Calculated properties

Within DFT (PBE), a neutral Si-site vacancy (V_{Si}) (site 2 of 3) in orthorhombic ordered Ge0.25Si0.75O2 (space group #47) (36-atom cell) (remark: doubtful: the moment doesn't fit the electron count, so bands are partly filled on this k-mesh) is found to have a calculated widest gap near the Fermi level of 3.856 eV and a calculated gap between filled and empty levels of 0.000 eV. NaCl was studied in DFT (LDA), where its calculated widest gap near the Fermi level equals 4.788 eV and its calculated gap between filled and empty levels equals 4.788 eV. As measured, NaCl (Fm-3m) has a band gap of 8.5 eV (NaCl type). A neutral N-site vacancy (V_{N}) (site 3 of 4) in monoclinic ordered In0.25Ga0.25Al0.5N (space group #6) (32-atom cell) was studied in MS2, where its calculated widest gap near the Fermi level equals 2.272 eV and its calculated gap between filled and empty levels equals 0.000 eV. A neutral O-site vacancy (V_{O}) (site 1 of 3) in orthorhombic ZrSn3O8 (space group #71) (24-atom cell) was studied in HSE06@PBE, where its calculated widest gap near the Fermi level equals 1.235 eV and its calculated gap between filled and empty levels equals 1.235 eV. Pb substituting for Ba (site 1 of 2) in Ba3HfTi2O9 (space group Pmm2) (1 in 6) was studied in r2SCAN+rVV10, where its calculated widest gap near the Fermi level equals 2.739 eV and its calculated gap between filled and empty levels equals 2.739 eV. Within DFT (PBE), a neutral Cd vacancy in CdS (space group I-4m2) (under +2% of biaxial strain in the (001) plane, 32-atom cell) (remark: doubtful: the moment doesn't fit the electron count, so bands are partly filled on this k-mesh) is found to have a calculated widest gap near the Fermi level of 1.056 eV and a calculated gap between filled and empty levels of 0.000 eV. When undoped CdS (P63mc) is measured, the band gap is 2.4 eV (295 K). Si substituting for Sb in a sheet of Sb2Te3 (5.56% Si) was studied in hybrid DFT (HSE06), where its calculated widest gap near the Fermi level equals 0.497 eV, its calculated gap between filled and empty levels equals 0.268 eV, its net spin moment of the cell equals 1 μB and its largest spin moment on one atom equals 0.138 μB. Within DFT (r2SCAN), a neutral As vacancy in cristobalite-type BAsO4 (space group I-4) (30-atom cell) is found to have a calculated widest gap near the Fermi level of 2.988 eV and a calculated gap between filled and empty levels of 0.000 eV. Ni substituting for Ti in SrPbHfTiO6 (space group I-4) (1 in 4) was studied in PBE0 (remark: doubtful), where its calculated widest gap near the Fermi level equals 2.402 eV. Within SCAN, a neutral Al-site vacancy (V_{Al}) (next to 2 As and 2 Sb) in tetragonal ordered AlAs0.5Sb0.5 (space group #115) (32-atom cell) is found to have a calculated widest gap near the Fermi level of 0.939 eV and a calculated gap between filled and empty levels of 0.000 eV. A neutral Se vacancy (next to 1 Bi and 5 Sb) in a sheet of BiSb3Se3Te3 (20-atom cell) was studied in r2SCAN+D4, where its calculated widest gap near the Fermi level equals 0.601 eV and its calculated gap between filled and empty levels equals 0.308 eV. Within vdW-DF-cx, trigonal ordered In0.5Ga0.5Se (space group #164) (under -1.2% of biaxial strain in the (0001) plane) is found to have a calculated widest gap near the Fermi level of 0.595 eV and a calculated gap between filled and empty levels of 0.595 eV. Sr2LaFeO6 (space group R-3) was studied in PBE0, where its calculated widest gap near the Fermi level equals 2.684 eV, its calculated gap between filled and empty levels equals 2.684 eV and its largest spin moment on one atom equals 3.021 μB. Within DFT (PBE), Y2Sc4In2CN7 (space group Fdd2) (far pair) (remark: doubtful: the moment doesn't fit the electron count, so bands are partly filled on this k-mesh) is found to have a calculated widest gap near the Fermi level of 0.309 eV and a calculated gap between filled and empty levels of 0.000 eV. A neutral Cd-on-Zn antisite in CdZnSeTe (space group R3m) (28-atom cell) was studied in DFT (PBEsol), where its calculated widest gap near the Fermi level equals 0.633 eV and its calculated gap between filled and empty levels equals 0.633 eV. Within DFT (r2SCAN), a neutral In-site vacancy (V_{In}) (site 4 of 5) in a sheet of In5GaSe6 (36-atom cell) is found to have a calculated widest gap near the Fermi level of 1.565 eV and a calculated gap between filled and empty levels of 0.000 eV.